First-principles data

Cr2Si6W in No. 21, (001) biaxial strain, ε = -1% | MACE-MPA-0+D3(BJ) (machine-learned potential) | energy relative to the unstrained cell 3.710 meV/atom | mean in-plane stress, positive in tension -4.967 GPa
cubic O3SnSr, +2% axial strain in the [111] direction | GGA-PBEsol | energy relative to the unstrained cell 3.443 meV/atom | uniaxial stress, positive in tension 4.094 GPa
Mn2Se4Zn in No. 227, +1% axial strain in the [001] direction | SevenNet-l3i5 (machine-learned potential) | energy relative to the unstrained cell 0.168 meV/atom | uniaxial stress, positive in tension 0.245 GPa
Ba2BiO6Ta in No. 12, (001) biaxial strain, ε = +0.5% | GGA-PBEsol | energy relative to the unstrained cell 0.401 meV/atom | mean in-plane stress, positive in tension 0.924 GPa
CoHfW in No. 69, (100) biaxial strain, ε = +0.75% | CHGNet 0.3.0 (machine-learned potential) | energy relative to the unstrained cell 1.043 meV/atom | mean in-plane stress, positive in tension 1.534 GPa
GeTe4Zr in No. 36, [100], [001] shear strain component = +1.5% | LDA | energy relative to the unstrained cell 0.416 meV/atom | shear stress 0.313 GPa
GeO4Si in No. 65, (001) biaxial strain, ε = -1.5% | GGA-PBEsol | energy relative to the unstrained cell 6.107 meV/atom | mean in-plane stress, positive in tension -7.324 GPa
In3NP2 in Pm, -0.8% biaxial strain in the (001) plane | GGA-PBEsol | energy relative to the unstrained cell 1.477 meV/atom | mean in-plane stress, positive in tension -1.287 GPa